We ran DFT (r2SCAN) on Sr2YbOsO6 (space group P21/c) and found that its electron effective mass is 8.80 mₑ.

When NiTl2Li2F6 (space group No. 166) is calculated with r2SCAN+U, the electron effective mass is 0.69 mₑ.

We ran DFT (r2SCAN) on Na4BiIn3S8 (space group R-3m) and found that its electron effective mass is 0.46 mₑ.

We ran r2SCAN+U on K2MgMnF6 (space group P4/mmm) and found that its electron effective mass is 0.54 mₑ.

When RbReO2F4 (space group P-421m) is calculated with r2SCAN+rVV10, the electron effective mass is 39.00 mₑ.

We ran r2SCAN+rVV10 on CaRb2Cl3F (space group No. 71) and found that its electron effective mass is 0.45 mₑ.

We ran DFT (r2SCAN) on PuO5As (space group No. 15) and found that its electron effective mass is 41.00 mₑ.

We ran r2SCAN+rVV10 on Bi2BaTe4 (space group No. 63) and found that its electron effective mass is 0.20 mₑ.

We ran DFT (r2SCAN) on Rb8ZrMo6O24 (space group C2/m) and found that its electron effective mass is 7.40 mₑ.

When C14H17FO4 (space group No. 2) is calculated with r2SCAN+rVV10, the electron effective mass is 5.20 mₑ.

When sodalite-type Li4Be3As3O12Cl is calculated with DFT (r2SCAN), the electron effective mass is 0.62 mₑ.

We ran DFT (r2SCAN) on Zn2KCs3H8 (space group No. 164) and found that its electron effective mass is 0.53 mₑ.

When V5MnMgO12 (space group No. 1) is calculated with r2SCAN+U, the electron effective mass is 3.60 mₑ.

When Ag2SrF8 (space group No. 82) is calculated with DFT (r2SCAN), the electron effective mass is 16.00 mₑ.

When NaCa2AcS4 (space group P2/m) is calculated with r2SCAN+rVV10, the electron effective mass is 0.50 mₑ.

When RbTl2AlF6 (space group R-3m) is calculated with DFT (r2SCAN), the electron effective mass is 0.59 mₑ.

When Na3V(BO3)(PO4) (space group P21/m) is calculated with r2SCAN+U, the electron effective mass is 12.00 mₑ.

We ran DFT (r2SCAN) on ZnCs2H4 (space group No. 62) and found that its electron effective mass is 0.68 mₑ.

We ran r2SCAN+rVV10 on C7H7NO2S (space group P21/c) and found that its electron effective mass is 37.00 mₑ.

We ran r2SCAN+U on MnPbLi2F6 (space group No. 146) and found that its electron effective mass is 0.82 mₑ.

When tetragonal Ba2YCu3O6 (space group P4/mmm) is calculated with DFT (r2SCAN), the electron effective mass is 0.98 mₑ.

When GaInMgS4 (space group No. 74) is calculated with DFT (r2SCAN), the electron effective mass is 0.18 mₑ.

When WMg2SrN4 (space group No. 31) is calculated with DFT (r2SCAN), the electron effective mass is 0.94 mₑ.

When Rb2HgO (space group Cm) is calculated with r2SCAN+rVV10, the electron effective mass is 1.00 mₑ.

When CsCaInO3 (space group Cmcm) is calculated with DFT (r2SCAN), the electron effective mass is 0.41 mₑ.

When Tm3ErLi4Te8 (space group No. 166) is calculated with r2SCAN+rVV10, the electron effective mass is 0.40 mₑ.

We ran r2SCAN+U on SnMnSbO6 (space group No. 15) and found that its electron effective mass is 1.20 mₑ.

We ran r2SCAN+rVV10 on HfPu2Rb2Se6 (space group No. 12) and found that its electron effective mass is 12.00 mₑ.

We ran r2SCAN+U on TiScFe2O6 (space group No. 146) and found that its electron effective mass is 8.60 mₑ.

When RhCoBaO6 (space group No. 1) is calculated with r2SCAN+U, the electron effective mass is 6.20 mₑ.

We ran DFT (r2SCAN) on In3Sb5O12 (space group No. 217) and found that its electron effective mass is 1.10 mₑ.

We ran r2SCAN+rVV10 on Cs6OS2 (space group P21/c) and found that its electron effective mass is 0.47 mₑ.